When InGaO3 (R3c, rhombohedral) (biaxial ε∥ = -3%, (0001) plane) is calculated with AM05, the energy relative to the unstrained cell is 25.26 meV/atom and the mean in-plane stress, positive in tension is -12.32 GPa.
When Sn2CSi5 (Cmm2, orthorhombic) (uniaxially strained by -2% along [100]) is calculated with WC (remark: doubtful), the energy relative to the unstrained cell is 2.499 meV/atom.
We ran DFT (PBE) on LaYCo4P4 (C2/m, monoclinic) (biaxial ε∥ = -2%, (001) plane) (remark: doubtful) and found that its energy relative to the unstrained cell is 11.09 meV/atom.
We ran DFT (PBE) on α-Li2O (biaxial ε∥ = -2%, (111) plane) and found that its energy relative to the unstrained cell is 3.356 meV/atom and its mean in-plane stress, positive in tension is -3.292 GPa.
We ran PET-MAD-S 1.6 (machine-learned potential) on In2BAlN4 (I-4, tetragonal) (+2% biaxial strain in (001), no Poisson relaxation) and found that its energy relative to the unstrained cell is 12.13 meV/atom and its mean in-plane stress, positive in tension is 8.416 GPa.
We ran SevenNet-0 (machine-learned potential) on PtNiSi (F-43m, cubic) (biaxial ε∥ = -1.5%, (110) plane) and found that its energy relative to the unstrained cell is 3.327 meV/atom and its mean in-plane stress, positive in tension is -2.655 GPa.
When Y3Sc2AlN6 (P3m1, trigonal) (uniaxially strained by -2.4% along [11-20]) is calculated with PET-OMat-S (machine-learned potential), the energy relative to the unstrained cell is 6.090 meV/atom and the uniaxial stress, positive in tension is -6.607 GPa.
We ran DFT-LDA on Al6PAs3Sb2 (Pmm2) (+1.2% uniaxial strain along [010]) and found that its energy relative to the unstrained cell is 1.012 meV/atom and its uniaxial stress, positive in tension is 1.155 GPa.